At the PBE against the same mixture level, BeY<sub>2</sub>LuB<sub>5</sub> [Amm2] (compare: mixture) shows a formation energy from competing phases (GGA-PBE) of 63 meV atom⁻¹.
At the HSE level, double perovskite BiKCs<sub>2</sub>F<sub>6</sub> shows an enthalpy of formation of -2.71 eV per atom.
According to r2SCAN+rVV10, BiRb<sub>2</sub>Cl<sub>3</sub>F<sub>2</sub> [P2<sub>1</sub>/m] has a frequency of the lowest Γ-point optical mode of 18 cm-1 and an ω<sub>max</sub>(Γ) with LO–TO splitting of 406 cm-1.
According to r²SCAN, NiTiHf [Ima2] has an atomic volume of 16.2 Å^3/atom.
According to r²SCAN, CuAcPbS<sub>3</sub> [Cmcm] has an enthalpy of formation of -1.28 eV per atom.
At the r2SCAN+rVV10 level, ZrC<sub>2</sub>N<sub>4</sub> [C2/m] (remark: without LO-TO splitting) shows an ω<sub>max</sub>(Γ) of 2098 cm-1.
At the r2SCAN+rVV10 level, Bi<sub>2</sub>TeI [R-3m] shows an atomic volume of 37.8 Å^3/atom.
According to HSE, SnHg<sub>3</sub>F<sub>6</sub> [C2/m] has a calculated band-gap energy of 2.82 eV.